DFT results

B2GP-PLYP-D3(BJ)//ωB97X-D3(BJ) gives the gas-phase dissociative ionization e⁻ + AlMe(NHtBu) → Al(NHtBu)⁺ + CH3 + 2 e⁻ (remark: not checked against measurements) a thermochemical threshold at 0 K of 9.40 eV.

B2GP-PLYP-D3(BJ)//ωB97X-D3(BJ) gives the loss of Cl⁻ from IrOCl3 on gas-phase electron attachment to leave neutral IrOCl2 (remark: not checked against measurements) a thermochemical threshold at 0 K of -1.36 eV.

CCSD(T)//ωB97X-D3(BJ) predicts that OsF⁺ formation from gas-phase OsF2 (e⁻ + OsF2 → OsF⁺ + F + 2e⁻) (remark: not checked against measurements) has a thermochemical threshold at 0 K of 14.08 eV.

CCSD(T)//ωB97X-D3(BJ) predicts that the gas-phase dissociative ionization e⁻ + ZnMe(OiPr) → ZnMe⁺ + OiPr + 2 e⁻ (remark: not checked against measurements) has a thermochemical threshold at 0 K of 11.30 eV.